Crystal & Symmetry & Case & Functional & Remark & Result \\
\hline
chalcopyrite CdGeAs2 & I-42d & As vacancy, in the growth that favours it most & r²SCAN+rVV10 with HSE06 band edges & further charges may be stable & defect formation energy ΔH$_D$,q (q = +1, E$_F$ = E$_V$) 1.96 eV; defect formation energy ΔH$_D$,q (q = 0, E$_F$ = E$_V$) 1.86 eV; defect formation energy ΔH$_D$,q (q = -1, E$_F$ = E$_V$) 1.91 eV; defect formation energy ΔH$_D$,q (q = -2, E$_F$ = E$_V$) 3.02 eV \\
(01$\bar{1}$)-oriented B-type Gd$_2$Si$_2$O$_7$ surface & - & outermost layer O, subsurface O and GdO, from the bulk band edges & HSE06 hybrid DFT & - & VBM depth below vacuum 7.36 eV \\
(100)-oriented monoclinic PdSe$_2$O$_5$ surface & C2/c & outermost layer Se, subsurface 2 O & r²SCAN+rVV10 & - & Δz of surface Se (positive away from the slab center) -0.01 Å \\
monoclinic CsLiCN$_2$ & P2/c & $\mathrm{Si_{N}}$ defect & r²SCAN with HSE06 band edges & further charges may be stable & (+3/+2) CTL above the VBM 1.17 eV; (+3/+2) CTL below the CBM 2.84 eV; (+2/+1) CTL above the VBM 1.22 eV; (+2/+1) CTL below the CBM 2.79 eV; (0/-1) CTL above the VBM 2.57 eV; (0/-1) CTL below the CBM 1.44 eV \\
(211)-oriented tetragonal Ti$_2$Pd$_2$InBi surface & I$\bar{4}$2d & outermost layer TiIn, subsurface Pd and TiIn, from the bulk band edges & r2SCAN meta-GGA & - & VBM depth below vacuum 4.37 eV \\
aragonite (CaCO$_3$) & - & $\mathrm{La_{Ca}}$ defect & HSE06 hybrid DFT & - & (+1/-1) CTL above the VBM 4.33 eV; (+1/-1) CTL below the CBM 1.89 eV \\
cadmoselite (CdSe) & - & $\mathrm{Hf_{Cd}}$ defect, in the growth that favours it most & r²SCAN+rVV10 with HSE06 band edges & further charges may be stable & formation energy for E$_F$ in the middle of the band gap 0.36 eV \\
C & - & Cr migration by the interstitial mechanism, diamond-cubic, charge 0 & HSE06 hybrid DFT & At the highest saddle the closed shell isn't the lowest electronic state; In earlier runs, with structures that HSE06 relaxed itself, its barrier was 2.75 eV, so r2SCAN's may not suit this or the later methods & barrier to long-range migration in 3D 3.15 eV \\